formula	system	theory	remark	result
clean (111) facet of Cu	reaction [C4H9S]* + SiH2(NEt2)2 → NEt2* + [C4H9S]SiH2(NEt2) (SiH2(NEt2)2 = bis(diethylamino)silane) at a full inhibitor layer of butanethiol (bound by BuSH → C4H9S* + ½ H2; 6.1 per nm²), A = 1.48 nm² per cell	rev-vdW-DF2//r²SCAN+rVV10	not checked against measurements; a surface atom is drawn up, over an unknown barrier; from a constrained structure, not a true saddle	transition-state energy referenced to the reactants at infinite separation 2.79 eV; transition-state energy relative to the adsorbed state 3.23 eV
OH-terminated amorphous HfO₂ (6.7 OH nm⁻²)	reaction O-H* + HfCp(OMe)3 → O-Hf(OMe)3* + CpH (HfCp(OMe)3 = (cyclopentadienyl)trimethoxohafnium) at a full inhibitor layer of (dimethylamino)trimethylsilane (bound by SiMe3(NMe2) + H* → SiC3H9* + C2H7N; 2.5 per nm²), A = 1.19 nm² per cell	r²SCAN+rVV10	not checked against measurements; one patch of a glass that a learned potential made	transition-state energy referenced to the reactants at infinite separation 1.10 eV; transition-state energy relative to the adsorbed state 2.00 eV; change in transition-state energy due to the inhibitor (inhibited − uninhibited, most favorable site on each) 2.76 eV; adsorbed-product state energy with respect to the isolated reactants 0.89 eV; reaction energy from the separated reactants to the separated products -0.59 eV
bare Ru(0001)	reaction [C8H18O3P]H* + Ru(EtCp)2 → [C8H18O3P]Ru(EtCp)* + EtCpH (Ru(EtCp)2 = bis(ethylcyclopentadienyl)ruthenium) at a full inhibitor layer of octylphosphonic acid (bound by OctPO3H2 → PC8H18O3* + ½ H2; 5.7 per nm²), 1.57 nm² cell	rev-vdW-DF2//r²SCAN+rVV10	not checked against measurements; a lower path may exist; an inhibitor lifts off the surface, over an unknown barrier; from a constrained structure, not a true saddle	transition-state energy referenced to the reactants at infinite separation 11.82 eV; transition-state energy relative to the adsorbed state 12.27 eV